Simulation summary

With transition-state theory on RPBE, we obtain for a single Ru adatom on two layers of pseudomorphic Rh on Cu(111) (remark: not checked against measurements; the adatom is metastable, as it's lower once it enters or rearranges the surface; the adatom is partly embedded, or the surface buckles under it; probably depends on the cell's size; functionals disagree on its spin; the added element's arrangement is assumed; the prefactor is assumed, and may be tenfold off) a surface-diffusion hop rate per path, lowest-barrier direction, 25 °C of 7.9e+10 s⁻¹ and a surface-diffusion hop rate per path, lowest-barrier direction, 100 °C of 2.4e+11 s⁻¹.